DFT results

monoclinic AlGa3Se6 (space group Cm); DFT-PBEsol; ΔEf -0.6 eV atom⁻¹